Computed values

Fe<sub>2</sub>Pt<sub>2</sub>Pd<sub>5</sub> [C2/m], (010) slab, film 7.6 angstroms in thickness; EAM (force field); γ<sub>surf</sub> 1.96 J/m^2
NiCu<sub>2</sub> [P-3m1], (0001) slab, film 18.4 angstroms in thickness; EAM (force field); γ<sub>surf</sub> 2.05 J/m^2
Sc<sub>2</sub>Ni<sub>6</sub>Si [P-3m1], (0001) slab, film 21.2 angstroms in thickness; hybrid DFT (HSE06) (remark: doubtful: it includes the strain energy of another functional's geometry); γ<sub>surf</sub> 1.50 J/m^2
ordered BaS<sub>0.2</sub>Se<sub>0.8</sub> [Immm], (100) slab, film 9.2 angstroms in thickness; DFT (r2SCAN); γ<sub>surf</sub> 0.67 J/m^2
MgCd<sub>4</sub>Se<sub>2</sub>Te<sub>3</sub> [R3m], (11-20) slab, film 4.5 angstroms in thickness; BEEF-vdW (remark: doubtful: it includes the strain energy of another functional's geometry); γ<sub>surf</sub> 0.24 J/m^2
InAl2N3 [Cc], (010) surface, 14.6 Å film; DFT (PBEsol); γ<sub>surf</sub> 1.98 J/m^2
Hf<sub>5</sub>CN<sub>4</sub> [C2/m], (100) slab, film 18.5 angstroms in thickness; optB88-vdW (remark: doubtful: it includes the strain energy of another functional's geometry); γ<sub>surf</sub> 2.84 J/m^2
Mo<sub>3</sub>Cr [P4/mmm], (110) slab, film 4.3 angstroms in thickness; DFT (PBEsol); γ<sub>surf</sub> 3.00 J/m^2
PdAg5 [Cmmm], (100) surface, 8.1 Å film; DFT (r2SCAN); γ<sub>surf</sub> 1.10 J/m^2
Cd4HgTe5 [I-4m2], (100) surface, 9.2 Å film; DFT (PBEsol); γ<sub>surf</sub> 0.25 J/m^2
V4W5 [C2/m], (001) surface, 6.5 Å film; MACE-MPA-0 (machine-learned potential); γ<sub>surf</sub> 3.79 J/m^2
SrZn<sub>2</sub>GeSi [I4mm], (100) slab, film 6.5 angstroms in thickness; N12 (remark: doubtful: it includes the strain energy of another functional's geometry); γ<sub>surf</sub> 0.91 J/m^2
Ni<sub>2</sub>Zn<sub>2</sub>Ge [P-3m1], (10-10) slab, film 6.8 angstroms in thickness; hybrid DFT (HSE06) (remark: doubtful: it includes the strain energy of another functional's geometry); γ<sub>surf</sub> 1.57 J/m^2
La<sub>4</sub>GaSb [C2/c], (100) slab, film 8.2 angstroms in thickness; r2SCAN+SOC; γ<sub>surf</sub> 1.01 J/m^2
TiAu<sub>2</sub>Cu [P4/mmm], (110) slab, film 8.4 angstroms in thickness; hybrid DFT (HSE06) (remark: doubtful: it includes the strain energy of another functional's geometry); γ<sub>surf</sub> 1.35 J/m^2
Rb<sub>2</sub>WF<sub>4</sub>Cl<sub>2</sub> [C2/m], (010) slab, film 9.2 angstroms in thickness; DFT (PBEsol); γ<sub>surf</sub> 0.28 J/m^2